| Compound | System | Functional | Remark | Result |
|---|---|---|---|---|
| O vacancy with added Cl near the SiO₂/Si₃N₄ interface | 0.2 angstroms inside the Si₃N₄ (amorphous) from interface 1 | r²SCAN | one site in one model; the carrier is trapped on other atoms nearby; the defect moves or rebonds away from this site; not checked against measurements | Cl binding energy at fixed charge state q = -1 (free-atom reference, positive = bound) 3.44 eV; chlorine binding energy (positive when bound, relative to the free atom) for EF at the bottom of the conduction band of amorphous Si₃N₄ 3.44 eV |
| arsenic dangling bond with three Ga neighbours plus an added Cl atom, near the interface of a HfO₂ on GaAs(110) stack | d = 1.1 Å from interface 2 into GaAs, lower GaAs(110)/HfO₂ interface | HSE06 | one site in one model; the site was built around H, so may be tight; a lower structure may be missing; the passivant doesn't stay bonded at the defect; the defect moves or rebonds away from this site; its depth differs with its charge; not checked against measurements | Cl binding energy at fixed charge state q = -1 (free-atom reference, positive = bound) 2.64 eV; E_bind(Cl) (relative to the isolated atom, εF at the VBM of GaAs, positive if exothermic) 2.52 eV; energy cost of removing the bound Cl as a free atom with EF at mid-gap of GaAs 2.82 eV; binding energy relative to an isolated Cl atom with the Fermi level at the conduction band minimum of GaAs (positive = bound) 3.44 eV |